Crystal & Symmetry & Case & Theory & Remark & Result \\
\hline
two-atom system of uncharged N and Tc in free space & - & lowest electronic state found, head-on collision, by centre-of-mass energy & scalar-relativistic Hartree-Fock & not checked against measurements & distance of closest approach at 3 eV 1.359 angstrom; distance of closest approach at 10 eV 1.188 angstrom; distance of closest approach at 30 eV 1.017 angstrom; distance of closest approach at 100 eV 0.817 angstrom; distance of closest approach at 300 eV 0.630 angstrom; distance of closest approach at 1000 eV 0.422 angstrom \\
slab model of the orthorhombic Pca21 Hf$_{0.5}$Zr$_{0.5}$O$_2$ (011) surface (free-standing, 8 cation layers) & - & polar axis c, Hf and Zr in alternate planes, 1×2 cell, with 1 × (F⁻ added on the positive face and O replaced by F on the negative face) per 75 Å² cell & r2SCAN+rVV10 & not checked against measurements & relative energy of the parent bulk polymorph, referenced to bulk monoclinic P21/c 38.7 meV per cation; E$_{vac}$(P+ face) − E$_{vac}$(P− face) -0.22 eV \\
gaseous Pd(O2CH) & - & name: (formato)palladium & ωB97M-V//ωB97X-D3(BJ) & - & cation energy change on optimisation from the neutral molecule's geometry -0.44 eV \\
monoclinic Ga$_2$O$_3$ & - & arsenic on the oxygen site (As$_{O}$), on the O site with 3 Ga neighbours at a mean 1.87 Å, net spin 1 μB at charge +2 and 0 μB at charge +1, in a metastable form at charge +2 & r2SCAN meta-GGA & one charge is never the lowest (negative U); such energies were too low in their lab check & vertical optical emission energy, conduction band to defect, charge +2 before capture 1.48 eV \\
amorphous In-Ga-Zn-O (In:Ga:Zn = 2:3:1) & - & Ga atom (with a share of the trapped electrons; neighbours O at 1.86, 1.92 and 1.94 Å; nearest metal In at 2.70 Å; 3.41 Å from the defect) at interstitial H (charge -1; as a hydroxyl; nearest metals Zn at 2.5 Å, Ga at 2.6 Å, In at 2.8 Å, In at 2.9 Å and In at 3.0 Å) & LAK on r2SCAN geometries & such values missed their lab check; a learned potential made the glass; metals trap two of the electrons, and in HSE06 such forms are almost never as stable as charge +1; includes a lasting rearrangement of the glass & ⁷¹Ga quadrupolar coupling constant C_Q -19.2 MHz; η$_Q$ 0.14 \\
first transition state in the aqueous cleavage of the Si-C bond of Si(OH)3-C(SiH3)3 (a cluster model of SiC or SiCO) by HF2⁻ & - & 3 further explicit waters, etchant at 1 mol/L, associative path; at this point: Si-F forms & B3LYP-D4/C-PCM & - & Si–C(leaving group) distance 1.874 angstrom; modulus of the imaginary frequency ω$_i$ 109 1/cm; bond-forming Si–F distance 2.362 angstrom; entering group–reaction centre–leaving group angle 83 deg \\
gaseous TeO2⁻ & - & doublet, anion of: tellurium dioxide & ωB97X-D3(BJ) & - & harmonic normal-mode frequency no. 1 of 3 counted from the lowest 279 1/cm; harmonic normal-mode frequency no. 2 of 3 counted from the lowest 812 1/cm; harmonic normal-mode frequency no. 3 of 3 counted from the lowest 814 1/cm \\
Al-doped tetragonal HfO$_2$ (P42/nmc, 12.5% cation substitution, 3.12% of O sites vacant for charge compensation) with dopants sequentially filling adjacent cation planes perpendicular to the b axis of the polar phase & - & stress-free, Hf28Al4O62 cell & HSE06 hybrid DFT & the same calculation in r2SCAN+rVV10 missed its lab check; the tetragonal cell is distorted, and is tetragonal only on average & tr(ε^S)/3 (static, relative) 28.0; smallest principal component of the clamped static dielectric tensor 23.5; intermediate principal clamped static permittivity ε^S 29.2; highest principal static relative permittivity at constant strain 31.5 \\
free-standing (110) slab of nonpolar orthorhombic (Pbcn) ZrO$_2$ with 4 cation layers & - & indexed on a 5.0 × 5.6 × 5.2 Å cell, bare & r2SCAN+rVV10 & not checked against measurements; the Pbcn crystal isn't quite a minimum; it may have no barrier to the lower form; only metastable & average Bader charge per cation in cation layer 1 from each surface, both sides averaged 2.63 e; average Bader charge per cation in cation layer 2 from each surface, both sides averaged 2.68 e \\
a-HfO$_2$ surface, F surface density 6.7 nm⁻² & - & reaction Hf(NMe2)* + 3 F* → Hf vacancy + HfF3(NMe2)(g) at a top Hf atom (originally bonded to 5 F and 1 O), 1.19 nm² cell & r2SCAN+rVV10 & not checked against measurements; one patch of a glass that a learned potential made; the surface is metastable, as it has a lower form & desorption energy (E$_{des}$) of the etch product 4.64 eV \\
4H-SiC & P63mc & As on Si's site next to interstitial O, 4H polytype, charge -1, Cs symmetry, atom: the defect's O, with 3 Si as neighbours & r2SCAN meta-GGA & - & on-site force constant along the stiffest axis (all other atoms fixed) 31.7 eV/Å²; intermediate principal value of the onsite force-constant tensor Φ$_{ii}$ (all other atoms clamped) 31.0 eV/Å²; on-site force constant along the softest direction (all other atoms fixed) 15.6 eV/Å² \\
adsorbed SiBr$_2$N(CH$_3$)$_2$ on Si-terminated TaSi$_2$(10$\bar{1}$2) & - & - & RPBE//rev-vdW-DF2 & the same calculation in rev-vdW-DF2 missed its lab check & formation energy relative to CH$_4$(g), NH$_3$(g), SiH$_4$(g), HBr(g) and H$_2$(g) 0.16 eV \\